AlMe2(OiPr) adsorbed on Si(111), with one H on each top Si atom, coverage 0.87 per nm², intact; r2SCAN+rVV10 (remark: not checked against measurements; counts from the monomer, though the vapour can be largely dimers); E_ad (negative values indicate attraction to the surface): -0.47 eV
C₂H₂ on bare alpha-Al₂O₃(0001), coverage 0.73 per nm², intact; ωB97M-V//r2SCAN+rVV10; E_ad (negative values indicate attraction to the surface): -0.96 eV